According to r2SCANh, Al2Cd3S5Se (R3, rhombohedral) has a calculated energy band gap of 3.04 eV. According to DFT-r2SCAN, BiYBa (I4/mmm, tetragonal) has a heat of formation of -0.87 eV per atom. At the optPBE-vdW level, CaZnSi (P63/mmc) (-0.75% biaxial strain in the (0001) plane) shows an average volume per atom of 21.2 A^3/atom. According to DFT-PBEsol, CaO6Br2 (C2/c, monoclinic) has a bulk modulus B of 32 GPa. According to DFT-r2SCAN, CoTaSi (P42/mmc, tetragonal) has a R(589 nm) of 49.05 %, a n(589 nm) of 4.392, a k (589 nm) of 2.325, a n(193 nm) of 1.809 and a k (193 nm) of 2.766. According to r2SCAN+SOC, Sc4ZrAg (P4/mmm) (+0.8% biaxial strain in the (001) plane) has a density of states within about 0.2 eV of the Fermi energy of 1.380 states/eV per atom. At the DFT-PBEsol level, Nb3TiC2Sn2 (P3m1, trigonal) shows a lowest optical-branch frequency at the BZ center (negative for an imaginary mode) of 74.80 cm^-1. According to DFT-PBEsol, CuPd (R-3m, rhombohedral) has a R(589 nm) of 66.17 %, a n(589 nm) of 2.086, a k (589 nm) of 3.891, a n(193 nm) of 1.107 and a k (193 nm) of 1.653. At the PBEsol+DMFT level, Zn4Co5Ta (P4/mmm, tetragonal) (in the TaPd5Zn4 lattice) shows a max. long-lived d moment (PM state) of 1.279 μ_B, an instantaneous d-shell moment (maximum over sites) of 1.696 μ_B and a quasiparticle mass renormalization of 4.494. At the PET-MAD-S 1.6 (machine-learned potential) level, CdHgSeTe (P4/nmm) shows a heat of formation of -0.34 eV per atom. According to PBEsol+DMFT, Au3Nb2 (I4/mmm, tetragonal) has a max. long-lived d moment (PM state) of 0.123 μ_B, an instantaneous d-shell moment (maximum over sites) of 1.764 μ_B and a quasiparticle mass renormalization of 1.107. According to DFT-PBEsol, Au5AgCo (R3m, rhombohedral) has a net spin moment of 0.26 Bohr magnetons per atom. According to SCAN, PbZrSn2O6 (P4mm, tetragonal) (at 7.5 GPa) has an average volume per atom of 13.4 A^3/atom. At the rVV10 level, C10H6Br2AgI4N2 (P-1) shows an average volume per atom of 18.0 A^3/atom. According to DFT-r2SCAN, Hf3Mn2Pd (P4/mmm) has a unit-cell parameter a of 3.189 Å, a cell length c of 9.596 Å, a density of 12.79 g/cm³, an average nearest-neighbor distance of 2.715 Å, a min. Hf–1NN distance of 2.663 Å and a maximum first-shell bond length around hafnium of 3.189 Å. According to PET-OMAD-S (machine-learned potential), AuMgSb (F-43m, cubic) (+2% (001) biaxial strain) has a lowest optical-branch frequency at the BZ center (negative for an imaginary mode) of 115.8 cm^-1. At the BEEF-vdW level, HgFeCd2Te4 (Pmm2, orthorhombic) (uniaxially strained by +1.5% along [010]) shows a net spin moment of 0.00 Bohr magnetons per atom. According to MN12-SX, AlPt2 (Pnma, orthorhombic) has a density of states within about 0.4 eV of the Fermi energy of 0.265 states/eV per atom. According to PBEsol+SOC, Ga3AlPAs3 (P3m1) (+2% biaxial strain in the (10-10) plane) has a harmonic average of the effective mass of holes over crystal directions of 0.114 m0. At the DFT-r2SCAN level, Ni3PdRu2GeSi2 (Ama2, orthorhombic) shows a density of states within about 0.4 eV of the Fermi energy of 0.573 states/eV per atom and a total energy minus that of the Amm2 configuration in which 67% of pairs are unlike of -0.995 meV atom⁻¹. At the DFT-HSE06 level, InSbTe2 (C2/m, monoclinic) shows a density of 5.439 g/cm³, an average nearest-neighbor distance of 2.861 Å, a unit-cell parameter a of 18.69 Å, a cell parameter along the b axis of 4.259 Å, a cell length c of 7.555 Å and a conventional-cell β of 93.05 °. At the HSE06+D3(BJ) level, C14H12F12I2N2 (P-1, triclinic) shows a calculated smallest direct gap of 5.325 eV. At the DFT-r2SCAN level, Al2Ni8P (Immm, orthorhombic) (+2.4% strain along the [100] axis, no transverse cell relaxation) shows a density of states within about 0.4 eV of the Fermi energy of 0.728 states/eV per atom, an elastic strain energy of 6.280 meV atom⁻¹ and a uniaxial stress σ (positive in tension) of 7.604 GPa. According to DFT-PBEsol, Ti2MoNbO8 (C222, orthorhombic) (-3% (001) biaxial strain) has a spin polarisation in the vicinity of the Fermi level of 28.63 %, a largest atomic spin magnetic moment of 1.426 μ_B, an elastic strain energy of 10.24 meV atom⁻¹ and a mean in-plane stress (negative in compression) of -4.228 GPa.